Computed values

compound	case	theory	remark	core-level F 1s binding energy (from the vacuum level of the adsorbate-free surface, calibrated to one measured line) [eV]
F/AlN(0001) at θ = 0.75 F per surface Al	surface F atom (bonded to Al, and to Hf of the adsorbate; 0.2 Å below the adsorbate-free surface's top heavy atom; one of 2 alike) beside intact adsorbed Hf(NMe2)4, coverage 1.00 per nm²	HSE06 ΔSCF on r2SCAN+rVV10 geometries	its lab check passed, but had no case like this; the slab has an unscreened polarization field; partly dissociated, with a bond stretched by over 18%; the slab's own field lowers the top's lines by roughly 0.55 eV against the substrate's; a bond of the surface opens	692.24
clean m-HfO2(001)	F atom (in C5HF6O2; bonded to C, and to Hf of the surface) of reacted hexafluoroacetylacetone (enol) (split into C5HF6O2 (on Hf and O) and H (on O)), coverage 0.95 per nm²	HSE06 ΔSCF on r2SCAN+rVV10 geometries	its lab check passed, but had no case like this; the surface is metastable, as it has a lower form; other products may be lower	693.19